Mg2TiSnO6 (space group R3) by rigid-ion Morse (force field) => cell volume per atom 11.0 A^3/atom